First-principles data

1. ZrO2 (polar orthorhombic Pca2₁) doped with Be on 3.12% of the cation sublattice and charge-balanced by vacancies on 1.56% of O sites, (111) film at +2% biaxial strain, one quasi-random Zr31BeO63 cell, single domain, axis 1 the long one and 3 along the polarization as counted from fluorite: LDA (remark: not checked against measurements) piezoelectric modulus d33,f of a laterally clamped film along the surface normal 2.10 pm/V
2. amorphous SiO2 with 4.1 OH per nm², reaction O-H* + TiI4 → O-TiI3* + HI, 1.45 nm² cell: rev-vdW-DF2//r2SCAN+rVV10 (remark: not checked against measurements; one patch of a glass that a learned potential made; the slab has a lower form) reaction energy before product desorption, relative to the separated reactants -0.69 eV, reaction energy to the fully separated products, referenced to the separated reactants -0.46 eV, E_des of the gaseous product 0.22 eV
3. ferroelectric orthorhombic hafnium dioxide, O_{i} defect, charge +1, spin 1/2, about C1 symmetry, nucleus: O with 1 O at 1.32 Å and 2 Hf at 2.14 to 2.19 Å, part of the defect and with the most spin: r2SCAN on HSE06 geometries (remark: this charge is never the stable one; the electron may be partly the host's own; in a test radical the isotropic part was over 25% off the all-electron value) a_iso(¹⁷O) -60.8 MHz, b(¹⁷O) in A∥ = a + 2b -80.6 MHz
4. Al-doped rocksalt Ga0.75Sc0.25N with 8.33% of the cation sites substituted, stress-free, one quasi-random Ga32Sc12Al4N48 cell: r2SCAN+rVV10 mean q_B(Ga) 1.72 e, mean q_B(Sc) 1.92 e, mean q_B(Al) 2.52 e, mean q_B(N) -1.84 e